r²SCAN+D3(BJ) predicts that HfS₈Sn₂Zr (space group C2/m, No. 12) has a highest Gamma-point phonon wavenumber of the calculated cell of 338.3 cm⁻¹ and an E_mix (ref. ZrSnS₄ and HfSnS₄, both P2/m) of 0.176 meV atom⁻¹.

hybrid DFT (HSE06) gives CuNi₃ (space group Fmmm, No. 69) (remark: doubtful) a highest Gamma-point phonon wavenumber of the calculated cell of 284.6 cm⁻¹.

DFT (r2SCAN) gives cadmium oxide (space group F4̄3m, No. 216) a highest Gamma-point phonon wavenumber of the calculated cell of 469.3 cm⁻¹.

DFT (LDA) predicts that GeO₂Sn (space group P2₁, No. 4) has a highest Gamma-point phonon wavenumber of the calculated cell of 500.3 cm⁻¹ and an E_mix (ref. SnO and GeO, both P213) of -6.076 meV atom⁻¹.

SevenNet-0 (machine-learned potential) predicts that Ca3AlGa2Si2TaO14 (space group C2) has a highest Gamma-point phonon wavenumber of the calculated cell of 964.1 cm⁻¹ and an E_mix (ref. Ca₃Ga₃Si₂TaO₁₄ and Ca₃Al₃Si₂TaO₁₄, both P321) of 0.032 meV atom⁻¹.

DFT (r2SCAN) gives Hg₂Se₃Zn (space group Imm2, No. 44) (remark: doubtful: differences from other cells or methods may come from unequal k-meshes, smearings or other settings) a highest Gamma-point phonon wavenumber of the calculated cell of 207.2 cm⁻¹.

hybrid DFT (HSE06) predicts that O₁₆Ta₃VZn₆ (space group Cm, No. 8) has a highest Gamma-point phonon wavenumber of the calculated cell of 893.5 cm⁻¹ and an E_mix (ref. Zn₃V₂O₈ and Zn₃Ta₂O₈, both Cmce) of -0.869 meV atom⁻¹.

DFT (r2SCAN) predicts that BaSrNi2O6 (space group Fm-3m) has a highest Gamma-point phonon wavenumber of the calculated cell of 435.6 cm⁻¹ and a max. atomic spin moment ms of 1.007 μB.

DFT (r2SCAN) predicts that Ag₂Ga₂Se₃Te (space group C2, No. 5) has a highest Gamma-point phonon wavenumber of the calculated cell of 233.6 cm⁻¹.

PET-OMat-S (machine-learned potential) gives AsRu₂SiSr (space group I4mm, No. 107) a highest Gamma-point phonon wavenumber of the calculated cell of 375.3 cm⁻¹.

DFT (r2SCAN) gives lanthanum arsenate (space group I4₁/amd, No. 141) a highest Gamma-point phonon wavenumber of the calculated cell of 853.9 cm⁻¹.

MACE-MPA-0+D3(BJ) (machine-learned potential) gives O₄S₃Sc₄ (space group Amm2, No. 38) a highest Gamma-point phonon wavenumber of the calculated cell of 557.3 cm⁻¹.